DFT (r2SCAN) predicts that LaThRu₂As₂O₂(114) surface [No. 99] has a surface energy σ of 1.35 J m⁻².
In the lab, CaTa2O6 (phase not stated) shows a band gap of 4.0 eV. DFT (r2SCAN) predicts that CaTa₂O₆ [No. 147] has a theoretical band gap Eg of 4.76 eV.
In experiments on Li2BaSiSe4 (I-42m), the band gap is 2.47 eV (tetragonal). derived from HSE06 and from r2SCAN's bands fitted to HSE06's (with spin-orbit coupling) predicts that Li2BaSiSe4 [I-42m] (temperature: 300, bands: hse06, carriers: holes, doping: 19) has a bandgap calculated with spin–orbit coupling (SOC) of 2.81 eV.
DFT (r2SCAN) gives the (116) surface of Ca2ScPt7P3 [I-4m2] a workfunction of 4.38 eV.
r2SCAN+rVV10 gives Cs₂AgAlSb₂ [No. 72] a magnetic moment of 0.00 μ_B/atom.
DFT (r2SCAN) gives Hf₂Co [No. 140] (spin-restricted) a modulus of elasticity in shear of 33.1 GPa and a Young's modulus (Y) of 92.2 GPa.
DFT (r2SCAN) predicts that Pb₃GeS₄ [No. 6] has a high-frequency dielectric constant ε∞ of 10.67, a lowest Γ-point optical vibrational wavenumber of 23 1/cm, a maximum zone-center phonon frequency with LO-TO splitting of 312 1/cm and an average frequency of the IR-active modes of 97 1/cm.
rev-vdW-DF2 predicts that Sn₆I₅Cl₇ [No. 31] has a ρ of 4.78 g/cc and an energy above the convex hull of competing phases of 5 meV atom⁻¹.
r2SCAN+U gives Fe₄B₆O₁₃ [No. 121] a highest magnetic moment on any atom of 3.34 Bohr magnetons, a net magnetization of 0.00 T and a magnetic energy difference ΔE = E_other − EFM (lowest-energy other order) of -30 meV per magnetic atom.
Boltzmann equation in r2SCAN gives KNaLiP₇ [No. 61] (temperature: 300) an average lattice thermal conductivity at 300 K (r2SCAN) of 0.32 W/m·K, a mean fractional phonon linewidth at T = 300 K from r²SCAN Boltzmann transport calculations of 7.30 % and a coherence fraction κC/(κP + κC) at 300 K from r2SCAN BTE calculations of 67.00 %.
Boltzmann equation in r2SCAN+rVV10 gives CdIn₆As₄Se₄ [No. 216] (temperature: 300) a r2SCAN BTE lattice thermal conductivity at 300 K, averaged over x, y and z of 5.31 W/m·K, a minimum principal component of κph(300 K) from the BTE at the r²SCAN level of 5.31 W/m·K, a lattice thermal conductivity anisotropy ratio κ_max/κ_min at 300 K (BTE, r2SCAN) of 1.00, a mean fractional phonon linewidth at T = 300 K from r²SCAN Boltzmann transport calculations of 1.16 % and a coherence fraction κC/(κP + κC) at 300 K from r2SCAN BTE calculations of 2.68 %.
hybrid DFT (HSE06) gives BaAl₂(CN₂)₄ [No. 18] a theoretical smallest direct gap of 3.81 eV.
r2SCAN+U predicts that MgNiPd₂O₆ [No. 65] has a modulus of elasticity in shear of 77 GPa and a Young's modulus (Y) of 207 GPa.
DFT (r2SCAN) predicts that CuMn₃Te₄ [No. 215] has an E_form of -0.42 eV/atom.
DFT (LDA) predicts that NbC₈ [No. 191] has an E_form of 0.28 eV/atom.
hybrid DFT (HSE06) predicts that Na₃BSe₃ [No. 176] has a mean atomic volume of 26.4 Å³/atom.
DFT (r2SCAN) predicts that AlBP2 [I-42d] has a r2SCAN high-frequency relative permittivity of 9.00.
r2SCAN+rVV10 predicts that Pb₃MgSe₂S₂ [No. 139] has a theoretical smallest direct gap of 0.53 eV.
DFT (r2SCAN) predicts that BaSr3In6Ga2Ge15 [R3] has an E_form of -0.28 eV/atom.
DFT (r2SCAN) gives Fe4Co4Al5Si3 [P-43m] a ρ of 6.53 g/cc, an energy above the convex hull of competing phases of 8 meV atom⁻¹, a cohesive energy of 4.75 eV/atom and a N(EF) of 0.13 per eV per atom.
hybrid DFT (HSE06) gives LaCrO3 [Pnma] (temperature: 600) (remark: without scattering by spins) a HSE06 BTE lattice thermal conductivity κL in the best-conducting direction at 600 K of 3.71 W/m·K, an isotropic average of κl at 600 K in the absence of isotopic disorder (HSE06 Boltzmann transport calculation) of 3.48 W/m·K, a phonon thermal conductivity along a at 600 K from the BTE with HSE06 force constants of 3.54 W/m·K, a bb component of the lattice thermal conductivity tensor at 600 K (BTE with HSE06 force constants) of 3.17 W/m·K and a lattice thermal cond. κ_latt ∥ c (T = 600 K, HSE06, Boltzmann eq.) of 3.71 W/m·K.
r2SCAN+rVV10 gives Ba₂CeThAs₄ [No. 74] (temperature: 300) a highest principal lattice thermal conductivity (LTC) at 300 K from an r2SCAN phonon BTE calculation of 6.16 W/m·K, an isotopically pure average lattice thermal conductivity at 300 K (r2SCAN, BTE) of 5.64 W/m·K, a r2SCAN BTE 4ph share of heat-carrying phonon scattering at T = 300 K of 6.8 %, a phonon mean-free-path at a normalised accumulated thermal conductivity of 0.5 at 300 K (Peierls–Boltzmann equation, r²SCAN) of 39.8 nm, a phononic thermal conductivity κph parallel to the crystallographic a axis at 300 K from the BTE at the r2SCAN level of 6.16 W/m·K and a phonon thermal conductivity along b at 300 K from r²SCAN Boltzmann transport calculations of 5.42 W/m·K.
r2SCAN+rVV10 predicts that Cs2TlP7 [Cc] has a magnetic moment of 0.00 μ_B/atom.
MPB, on r2SCAN with the gap of G0W0@r2SCAN gives Li₂Mg₂S₃ [No. 166] (gap: G0W0) a lower wavelength bound of a waveguide's anomalous-dispersion regime of 585 nm.